Simulation summary

bismuth scandium oxide Bi₅ScO₉ (space group #8) by G0W0 with spin-orbit coupling => calculated band gap 2.41 eV
CsMgAs (space group P4/nmm) by HSE06 hybrid DFT => calculated band gap 1.81 eV
Fe₄GaAl₃ intermetallic (space group #47) by r2SCAN meta-GGA => formation energy -0.22 eV atom⁻¹
AlB2-type CrB₂ by r2SCAN meta-GGA => formation energy -0.35 eV atom⁻¹; vs experimental value: formation enthalpy = -129.8 kJ/mol (hexagonal)
Tm5Co2Ag (space group I4/mcm) by revTPSS (remark: 4f moments left out) => magnetic moment per atom 0.00 μB per atom
C3H9O3NS (space group P212121) by r2SCAN+D4 => calculated smallest direct band-gap energy E_g,dir 6.43 eV
Mg5TeSe4 (space group I-4m2) by r2SCAN+rVV10 => mass per unit volume 3.43 g/cm^3, energy above the convex hull of competing phases 30 meV atom⁻¹, cohesive energy (E_coh) 3.59 eV atom⁻¹
MgPt3O6 (space group Cmmm) by r2SCAN meta-GGA => elastic shear modulus 78 GPa, Young's modulus (Y) 209 GPa
potassium iron oxide K₃FeO₃ (space group #12) by r2SCAN+U => mass per unit volume 2.94 g/cm^3, energy above the convex hull of competing phases 10 meV atom⁻¹
As (space group I213) by r2SCAN+rVV10 => compression modulus 40 GPa; vs experimental value: As (R-3m): bulk modulus = 63.1 GPa (298 K)
CsK₂PrSb₂O₆ (space group #147) by r2SCAN+rVV10 => compression modulus 36 GPa
ZnAlSbTe (space group #160) by DD-r2SCANH with spin-orbit coupling => calculated band gap 1.99 eV
Ga2SnTe (space group I-42d) by GW (G0W0@r2SCAN) => calculated band gap 0.65 eV
lithium indium selenide LiInSe₂ (space group #166) by G0W0@r2SCAN => minimum direct G0W0 band gap (r2SCAN starting point) 2.27 eV, minimum direct gap minus fundamental gap from G0W0 on top of r2SCAN 0.28 eV; vs experimental value: LiInSe2 (orthorhombic, Pna21): band gap = 2.86 eV (direct)
SrAuIn3 (space group I4mm) by r2SCAN meta-GGA => compression modulus 54 GPa
Ni₂MnGa intermetallic (space group #139) by PBEsol+DMFT at 600 K with a fixed double counting, paramagnetic => energy gap from paramagnetic DMFT 0.0 eV, largest equal-time local moment ⟨m_z²⟩^(1/2) from dynamical mean-field theory (DMFT) 3.63 Bohr magnetons, long-time μ_loc (DMFT) 3.46 Bohr magnetons; vs experimental value: Ni2MnGa (phase not stated): band gap = 0 eV (metallic, no gap)
Cr5S8 (space group C2/m) by PBEsol+DMFT at 600 K with a fixed double counting, paramagnetic => energy gap from paramagnetic DMFT 0.0 eV, largest equal-time local moment ⟨m_z²⟩^(1/2) from dynamical mean-field theory (DMFT) 3.23 Bohr magnetons, maximum persistent local magnetic moment along one axis in the paramagnetic state (DMFT) 2.95 Bohr magnetons
alpha-HIO₃ by r2SCAN+rVV10 => magnetic moment per atom 0.00 μB per atom
RbBS2 (space group R-3c) by r2SCAN meta-GGA => magnetic moment per atom 0.00 μB per atom
sodium copper ruthenium oxide NaCu₃Ru₄O₁₂ (space group #204) by r2SCAN meta-GGA => largest local moment 1.05 Bohr magnetons, saturation magnetic polarisation J_s 0.35 T, abs((N_↑ − N_↓)/(N_↑ + N_↓)) at E_F 100 %
GeTe₂ (space group #72), (010) face by r2SCAN+rVV10 => surface energy 0.18 J m-2
rhodium indium arsenide Rh₄InAs₃ (space group #6) by r2SCAN meta-GGA => elastic shear modulus 65 GPa, Young's modulus (Y) 172 GPa
Mn₅Co₃ intermetallic (space group #123), (111) face by r2SCAN meta-GGA => surface energy 2.34 J m-2
potassium cerium manganese oxide K₂CeMnO₄ (space group #10) by r2SCAN+U => largest local moment 4.30 Bohr magnetons, saturation magnetic polarisation J_s 0.00 T, min(E_non-FM) − E_FM -1 meV per magnetic atom
zinc molybdenum oxide Zn₂Mo₃O₈ (space group #186) by G0W0@r2SCAN, before the exciton => calculated E_g (G0W0, no excitonic correction) 2.90 eV
Al2SiTe (space group I-42d) by an optimally tuned hybrid (PBE-based, with a spin-orbit correction) => min. direct gap minus E_g (optimally tuned hybrid DFT) 0.00 eV
Mg₃Se₂S (space group #9) by diffusion Monte Carlo on cohesion (with LDA's fixed nodes) => DMC atomization energy per atom 3.69 eV atom⁻¹
YMnNi₄ intermetallic (space group #216) by r2SCAN meta-GGA => mass per unit volume 7.68 g/cm^3, energy above the convex hull of competing phases 15 meV atom⁻¹, cohesive energy (E_coh) 4.63 eV atom⁻¹, D(E_F) 0.82 per eV per atom
SrAlSiN₃ (space group #4) by r2SCAN+rVV10 => elastic shear modulus 102 GPa, Young's modulus (Y) 256 GPa
FeZn intermetallic (space group #123), (100) face by r2SCAN meta-GGA => work function 4.24 eV
TiGeF₆ (space group #225) by r2SCAN meta-GGA => cell volume per atom 17.2 Å³ per atom
MgHfO3 (space group R-3) by HSE06 hybrid DFT => cell volume per atom 11.5 Å³ per atom